r²SCAN + Boltzmann transport with a constant relaxation time predicts that Li2In intermetallic (space group #63) (r2SCAN cell and atomic positions, with b > a > c) (remark: this method missed its lab check on Hall coefficients for a constant mean free path) has an ordinary weak-field Hall coefficient at 295 K (negative if electron-like) (field along a) of 1.61 ×10⁻¹⁰ m³/C, an ordinary weak-field Hall coefficient at 295 K (negative if electron-like) (field along b) of 0.565 ×10⁻¹⁰ m³/C, an ordinary weak-field Hall coefficient at 295 K (negative if electron-like) (field along c) of 1.80 ×10⁻¹⁰ m³/C and an ordinary weak-field Hall coefficient at 295 K (negative if electron-like) (averaged over directions) of 1.32 ×10⁻¹⁰ m³/C.
r²SCAN+rVV10 predicts that a free-standing Hf0.5Zr0.5O2 slab (parent phase: polar orthorhombic Pca21, orientation: (101), cation layers: 8) (spontaneous polarization along c, Hf/Zr/Hf/Zr plane sequence, top and bottom surfaces each with 3 H2O added per 37 Å²) (remark: not checked against measurements; includes the effect of the field from its faces' net charge; it may have no barrier to the lower form; only metastable) has an excess energy per surface area (mean of both faces, relative to the crystal and free H2O at 0 K) of 0.105 J/m², an energy relative to the bulk monoclinic (P21/c) phase and free H2O at 0 K of 68.9 meV per cation and an energy above the lowest structure found for this film of 28 meV per cation.
ωB97X-D3(BJ) gives gaseous AlH2(NH3)⁻ (singlet, in loosely held pieces, anion of: amminedihydridoaluminium) a shortest Al-H distance of 1.696 Å and a Al-N distance of 3.085 Å.
a collision-limit estimate on ωB97M(2)//PBE0-D3(BJ) gives the gas-phase reaction ReCp(CO)2(py) → ReCp(CO)(py) + CO (py: pyridine) (remark: not checked against measurements; a ground state's spin is unsure) a log10 of an upper bound on the high-pressure rate constant in s⁻¹ (200 °C) of -12.1, a log10 of an upper bound on the high-pressure rate constant in s⁻¹ (300 °C) of -6.8 and a log10 of an upper bound on the high-pressure rate constant in s⁻¹ (400 °C) of -3.1.